{"compound": "In₂BrCl₂", "space_group": "P4/mmm", "method": "r2SCAN+rVV10", "bulk elastic modulus [GPa]": 32}
{"compound": "V7Si2N10", "space_group": "P63/mmc", "method": "r2SCAN, with independent particles", "imaginary part of the film's refractive index at 248 nm": 1.84, "film refractive index at 248 nm": 2.56}
{"compound": "PdBr₂", "space_group": "Pnnm", "system": "temperature: 600, bands: hse06, carriers: electrons, doping: 19", "method": "strained cells' stresses (r2SCAN)", "longitudinal elastic constant supplied to AMSET [GPa]": 20}
{"compound": "Zn₅(NO₃)₂(OH)₈·2H₂O", "space_group": "C2/m", "system": "(311) slab", "method": "r2SCAN+rVV10", "surface energy σ [J/m^2]": 0.45}